Computed values

Pt$_{5}$P$_{5}$HS$_{5}$Cl$_{2}$ (#9); DFT (r2SCAN); bulk modulus K: 39 GPa